First-principles data

Calculations on Br1 Dy1 I3 In1 (No. 2) with r²SCAN+rVV10 yield an energy of formation of -1.3 eV per atom. Calculations on magnesium orthovanadate (No. 166) with r²SCAN yield an energy of formation of -2.8 eV per atom. With r²SCAN+U, we obtain for As2 Co2 Ni1 O8 (No. 14) an energy of formation of -1.4 eV per atom. Calculations on Li4 Mo1 O5 (No. 79) with r²SCAN+U yield an energy of formation of -2.2 eV per atom. Calculations on Al3 Mn1 Ru1 (No. 156) with r²SCAN yield an energy of formation of -0.4 eV per atom. Calculations on B2 Co1 Cr1 O6 (No. 13) with r²SCAN+U yield an energy of formation of -2.2 eV per atom. Calculations on ramsdellite titanium dioxide (No. 62) with HSE06 yield an energy of formation of -3.1 eV per atom. When TiO2 (phase not stated) is measured, the formation enthalpy is -938.7 kJ/mol (298 K). Calculations on RbBiO3 (Pn-3) with r²SCAN yield an energy of formation of -1.3 eV per atom. Calculations on Co1 Zn3 (No. 139) with r²SCAN yield an energy of formation of 0.0 eV per atom. With rev-vdW-DF2, we obtain for Sn6I5Cl7 (Pmn21) an energy of formation of -0.9 eV per atom. Calculations on B1 Ni4 Si1 (No. 125) with r²SCAN yield an energy of formation of -0.3 eV per atom. With r²SCAN+rVV10, we obtain for Ag1 La3 (No. 221) an energy of formation of 0.0 eV per atom. Calculations on NiAs-type chromium monotelluride with r²SCAN yield an energy of formation of -0.4 eV per atom. Calculations on Mg1 N3 Sc3 (No. 217) with r²SCAN yield an energy of formation of -1.7 eV per atom. Calculations on strontium subnitride (No. 166) with optB86b-vdW yield an energy of formation of -0.7 eV per atom. Calculations on Au4 Ti1 Zr2 (No. 139) with r²SCAN yield an energy of formation of -0.5 eV per atom. With r²SCAN, we obtain for As12 Fe3 Rh1 Y1 (No. 13) an energy of formation of -0.4 eV per atom. Calculations on Cd1 Ge3 Te4 (No. 160) with r²SCAN yield an energy of formation of -0.1 eV per atom. With r²SCAN+U, we obtain for Ca1 Fe4 Na6 O24 P6 Sr1 (No. 148) an energy of formation of -2.5 eV per atom. Calculations on Pd3SnO8 (P21/m) with r²SCAN yield an energy of formation of -0.8 eV per atom. Calculations on As1 Cd1 Ga1 S1 (No. 29) with r²SCAN+rVV10 yield an energy of formation of -0.6 eV per atom. Calculations on Ga3 In1 S4 (No. 64) with r²SCAN+rVV10 yield an energy of formation of -0.7 eV per atom. Calculations on Ba4 Fe1 O12 Ru2 Sr1 (No. 75) with r²SCAN+U yield an energy of formation of -2.3 eV per atom. Calculations on AgPa3N4S2 (P-3m1) with HSE06 yield an energy of formation of -1.7 eV per atom.